{"compound": "Si2H6(a) → SiH3SiH2(a) + H(a) on Si-terminated t-MoSi2(112) predosed to a coverage of 12.1 O atoms/nm²", "system": "A = 1.24 nm²", "method": "rev-vdW-DF2", "remark": "this method missed its lab check on clean surfaces' barriers; the layer has a lower arrangement that the search missed; the surface itself rearranges; may include a further rebuilding of the surface; it binds differently on the clean surface", "energy of the transition state less that on the clean surface, both relative to the gas [eV]": 0.51}
{"compound": "CH3CH2I* → CH2CH2I* + H* on EtCp-precovered Ru(0001) (1.9 EtCp/nm²)", "system": "A = 1.59 nm²", "method": "optB88-vdW//rev-vdW-DF2", "remark": "the same calculation in rev-vdW-DF2 missed its lab check on clean surfaces' barriers; the saddle is mainly another motion than the bond's breaking; a reactant or product has no intact minimum; the clean surface's cell may differ in width; the clean surface's value is doubtful; further bonds break past the saddle", "energy of the transition state less that on the clean surface, both relative to the gas [eV]": 0.07}